Q: What does GFN1-xTB (tight binding) give for 14H-SiC (P3m1) (-1.6% uniaxial strain along [1-100])?
A: The mean electron effective mass is 0.61 electron masses.
In experiments on unstrained SiC (6H, P63mc), the electron mass is 0.61 m_e.

Q: What does LDA give for Sn$_{2}$CdZnO$_{4}$ (#6)?
A: The mean electron effective mass is 0.50 electron masses.